α-As2Te3 (C2/m), interstitial Ni / r2SCAN+rVV10 / shortest Ni–As separation, defect charge +2 2.37 angstrom / shortest Ni–As separation, defect charge 0 2.27 angstrom